DFT (r2SCAN) gives rutile SnO$_2$ in P4$_2$/mnm (shear strain of +1.5% between the [100] and [001] directions) a strain energy per atom of 0.843 meV atom⁻¹ and a stress in shear of 1.499 GPa.

OFR2 gives Y2PdGa in Amm2 an atomic volume of 22.5 Å^3/atom.

PET-OMAD-S (machine-learned potential) predicts that Ag$_2$CdSnSe$_4$ in I-42m has a ΔH$_f$ of -0.29 eV per atom. As measured, Ag2CdSnSe4 (orthorhombic, Cmc21) has a formation enthalpy of -300.8 kJ/mol (298 K, EMF).

DFT (PBEsol) gives Ge2TeSe in Pm a crystal density of 5.973 g/cm³, an average nearest-neighbour interatomic distance of 2.673 Å, a mean nearest-neighbour (NN) distance of tellurium for a coordination number of 6 of 2.917 Å and a mean nearest-neighbour (NN) distance of selenium for a coordination number of 6 of 2.912 Å.

hybrid DFT (HSE06) predicts that Ti$_3$AlCN MAX phase in P-3m1 has a DOS within ~0.4 eV of E$_F$ of 0.332 states/eV per atom.

MACE-MPA-0 (machine-learned potential) gives LaAs$_2$O$_4$I in P4/mmm an atomic volume of 16.2 Å^3/atom.

SevenNet-0 (machine-learned potential) gives AlIn$_3$O$_4$F$_4$ in P3m1 a ΔH$_f$ of -2.18 eV per atom.

HSE06+D3(BJ) predicts that Bi$_4$Se$_3$STe$_2$ in Pm (remark: doubtful) has a directional harmonic mean hole mass ⟨1/m$_h$*⟩⁻¹ of 0.219 m0.